Calculated properties

crystal	space group	case	theory	result
barium orthovanadate	R-3m	+1% strain along [1-100], no Poisson relaxation	PBEsol	median ħω of optical transitions 7.409 eV; strain-induced change in total energy 0.347 meV per atom; axial stress under uniaxial loading (tensile positive) 1.075 GPa
PbBiSe2F	P4/nmm	-	SCAN+rVV10	median ħω of optical transitions 1.983 eV
HP-clinoenstatite magnesium metasilicate	-	under biaxial strain of -1% in the (100) plane	revTPSS	median ħω of optical transitions 12.79 eV
chalcopyrite magnesium silicon arsenide	-	under biaxial strain of -3% in the (100) plane	r²SCAN	median ħω of optical transitions 4.614 eV; strain-induced change in total energy 13.88 meV per atom; mean biaxial stress (tension positive) -3.257 GPa
Sc2Ge2O5	P-3m1	-	r2SCAN+rVV10	median ħω of optical transitions 5.181 eV
CsKSF6	P312	-	r²SCAN	median ħω of optical transitions 8.904 eV
C3H3BrO2	Cmc2_1	P = 4 GPa	r2SCAN+D3(BJ)	median ħω of optical transitions 8.562 eV
AuS2TaO7	Cmcm	cell parameters taken from AgS2TaO7	rev-vdW-DF2	median ħω of optical transitions 6.568 eV
K2RbFrCl4	P2/m	-	SCAN+rVV10	median ħω of optical transitions 11.10 eV
lead telluride	P6_3/mmc	-	TASK	median ħω of optical transitions 3.370 eV
antifluorite Mg2Ge	Fm-3m	+2% uniaxial strain along [001]	SCAN	median ħω of optical transitions 3.098 eV; strain-induced change in total energy 3.001 meV per atom; axial stress under uniaxial loading (tensile positive) 2.272 GPa
SrPbPBr	R3m	-	MS0	median ħω of optical transitions 4.541 eV
SnPtSe4	C2/m	-	r2SCAN+rVV10	median ħω of optical transitions 3.118 eV
NiFr2H4	I4/mmm	P = 1.5 GPa	PBEsol	median ħω of optical transitions 6.438 eV
Sb4S2Se3Te	Pm	-	Hartree-Fock	median ħω of optical transitions 6.680 eV
InAl3Ga2N6	P1	-	r²SCAN	median ħω of optical transitions 8.183 eV
FrNa2LiCu2P2	C2/m	at 2 GPa	PBEsol	median ħω of optical transitions 2.800 eV
Li5AgO4	C2/m	-	TM	median ħω of optical transitions 4.263 eV
AlScGa4Y2N8	Amm2	-3% strain along [001], no Poisson relaxation	PBEsol	median ħω of optical transitions 5.923 eV; strain-induced change in total energy 5.740 meV per atom; axial stress under uniaxial loading (tensile positive) -4.436 GPa
Sc2Ba2O5	Pbam	P = 6 GPa	r²SCAN	median ħω of optical transitions 8.875 eV
PbZrCa2O6	P2_1/c	cell parameters taken from Sr2ZrPbO6	r²SCAN	median ħω of optical transitions 6.976 eV
Cu2BeGeS4	Fmm2	-	B3PW91	median ħω of optical transitions 7.194 eV
PtN2O2	R-3m	+2.4% strain along [1-100], no Poisson relaxation	rev-vdW-DF2	median ħω of optical transitions 4.381 eV; strain-induced change in total energy 4.208 meV per atom; axial stress under uniaxial loading (tensile positive) 4.550 GPa
ZnMgC	P-43m	-	HSE06	median ħω of optical transitions 5.560 eV; energy relative to the ordered F-43m structure 58.11 meV per atom